DFT results

At the rev-vdW-DF2 level, CHC adsorbed on Ir(111) precovered with 3.9 I per nm² (1.03 nm² cell) (remark: this method missed its lab check on clean surfaces) shows a reaction energy of formation from gaseous CH$_{4}$ and gaseous H$_{2}$ of 3.09 eV and an adsorption energy relative to that on the clean surface (positive = destabilized) of 0.59 eV. At the HSE06 (relaxed in HSE06) level, the F dopant at the O site of amorphous In-Ga-O with cation ratio In:Ga = 1:2 (O site originally coordinated by Ga (1.83 Å) and two In (2.06, 2.15 Å), E$_{F}$ at the CBM, referenced to ½F$_{2}$ and ½O$_{2}$) (remark: a learned potential made the glass; not checked against measurements; one site in one model) shows an E^f (q = +1) of -0.07 eV and an E^f (q = -1) of -0.11 eV. At the rev-vdW-DF2 level, CH$_{2}$C(O)N adsorbed on the Cu (111) facet (remark: this method missed its lab check) shows a reaction energy of formation from gaseous CH$_{4}$, NH$_{3}$, H$_{2}$O and H$_{2}$ of 4.21 eV. At the optB88-vdW//rev-vdW-DF2 level, MoCp adsorbed on Si-terminated Mo5Si3(110) (remark: the same calculation in rev-vdW-DF2 missed its lab check) shows a formation energy w.r.t. Mo(s) + CH$_{4}$(g) + H$_{2}$(g) of 4.22 eV. According to RPBE//rev-vdW-DF2, adsorbed cyclo[CCHCHCHCHCH] on C54-phase TiSi$_{2}$(111) (Si termination) (remark: the same calculation in rev-vdW-DF2 missed its lab check) has a reaction energy of formation from gaseous CH$_{4}$ and gaseous H$_{2}$ of 7.68 eV. At the rev-vdW-DF2 level, CHC on O-precovered Rh(111) (6.0 O/nm²) (slab area 1.01 × 10⁻¹⁴ cm² per cell) (remark: this method missed its lab check on clean surfaces) shows a reaction energy of formation from gaseous CH$_{4}$ and gaseous H$_{2}$ of 3.24 eV and an adsorption energy relative to that on the clean surface (positive = destabilized) of 0.80 eV. According to RPBE//rev-vdW-DF2, adsorbed Al(C$_{2}$H$_{5}$)$_{3}$Br on Al-terminated Al$_{3}$Ta(110) (remark: the same calculation in rev-vdW-DF2 missed its lab check) has an energy of formation from Al(s), HBr(g), CH$_{4}$(g) and H$_{2}$(g) of 3.46 eV. According to HSE06, interstitial H near the interface of HfO2 on Si(001) (0.9 Å into the Si from interface 1, the upper (001) face of Si against HfO2, bonded to 1 O at charge +1, bonded to 1 Si at charge -1, Fermi level at the VBM of Si, against H2 molecules) (remark: one site in one model; its depth differs with its charge; not checked against measurements) has a defect formation energy E$_{f}$ for q = +1 of -0.12 eV. At the optB88-vdW//rev-vdW-DF2 level, c-CH(O)CHCHCHCH/Co(0001) (remark: the same calculation in rev-vdW-DF2 missed its lab check) shows a formation energy E$_{f}$ with respect to gaseous H$_{2}$O, CH$_{4}$ and H$_{2}$ of 5.13 eV. At the HISS level, N on O's site in amorphous In-Zn oxide (In:Zn = 1:1) (at an O site originally bonded to Zn at 1.97 Å, Zn at 1.98 Å, Zn at 2.02 Å, In at 2.21 Å, Fermi level at the conduction band minimum, against ½N2 and ½O2) (remark: a learned potential made the glass; not checked against measurements, and a related check on crystals missed; one site in one model) shows an E^f (q = +1) of 5.80 eV and an E^f (q = -1) of 3.93 eV. At the r²SCAN level, one F atom replacing one O atom in amorphous In-Ga-Zn oxide (In:Ga:Zn atomic ratio 2:1:1) (on the site of the oxygen atom that had bonds of 1.79, 1.93 and 2.08 Å to Ga, Zn and In, E$_{F}$ at the bottom of the conduction band, with respect to ½F$_{2}$ and ½O$_{2}$) (remark: a learned potential made the glass; not checked against measurements; one site in one model; in a larger cell the conduction band may take its electrons) shows an E^f (q = -1) of 1.61 eV. According to optB88-vdW//rev-vdW-DF2, cyclo[C(CH$_{2}$CH$_{3}$)(Si)CHCHCHCH]* on Si-terminated IrSi(011) (lattice axes b < a < c) (remark: the same calculation in rev-vdW-DF2 missed its lab check) has a formation energy E$_{f}$ with respect to gaseous CH$_{4}$, SiH$_{4}$ and H$_{2}$ of 5.29 eV.